{"formula": "Ga6Al2P7As", "sg": "P3m1", "xc": "PET-OMat-S (machine-learned potential)", "lowest optical phonon frequency at Γ (imaginary shown as negative) [cm^-1]": 37.27}
{"formula": "FeSi-type ruthenium monosilicide", "xc": "PBEsol", "lowest optical phonon frequency at Γ (imaginary shown as negative) [cm^-1]": 163.9}
{"formula": "titanium monoarsenide (TiAs)", "sg": "Fm-3m, cubic", "case": "-4.5% biaxial strain in the (001) plane", "xc": "optB88-vdW", "lowest optical phonon frequency at Γ (imaginary shown as negative) [cm^-1]": 219.4}
{"formula": "GeScSbSe4", "sg": "I-4m2", "xc": "SevenNet-0 (machine-learned potential)", "lowest optical phonon frequency at Γ (imaginary shown as negative) [cm^-1]": -91.37}
{"formula": "CaInAs", "sg": "P-62m, hexagonal", "xc": "PBE", "lowest optical phonon frequency at Γ (imaginary shown as negative) [cm^-1]": -64.26}
{"formula": "half-Heusler HfPtSn", "xc": "LDA", "lowest optical phonon frequency at Γ (imaginary shown as negative) [cm^-1]": 157.1, "orientationally averaged electronic relative permittivity ε_r,∞": 15.79, "orientationally averaged refractive index in the long-wavelength limit": 3.974, "extraordinary minus ordinary refractive index": 0.000}
{"formula": "TiWO4", "sg": "Cmmm", "xc": "PBE", "lowest optical phonon frequency at Γ (imaginary shown as negative) [cm^-1]": 148.7}
{"formula": "InBNSb", "sg": "Pmm2, orthorhombic", "xc": "PET-MAD-S 1.6 (machine-learned potential)", "lowest optical phonon frequency at Γ (imaginary shown as negative) [cm^-1]": -73.79}
{"formula": "wurtzite ZnO", "sg": "P63mc", "xc": "MACE-MPA-0 (machine-learned potential)", "lowest optical phonon frequency at Γ (imaginary shown as negative) [cm^-1]": 92.88}
{"formula": "CaCoSO", "sg": "Cmcm", "xc": "MACE-MPA-0 (machine-learned potential)", "lowest optical phonon frequency at Γ (imaginary shown as negative) [cm^-1]": -108.4}
{"formula": "SiGe", "sg": "Pmma", "xc": "r²SCAN", "lowest optical phonon frequency at Γ (imaginary shown as negative) [cm^-1]": 108.2}
{"formula": "TaAlN2", "sg": "P-6", "xc": "PET-OMat-S (machine-learned potential)", "lowest optical phonon frequency at Γ (imaginary shown as negative) [cm^-1]": 128.0}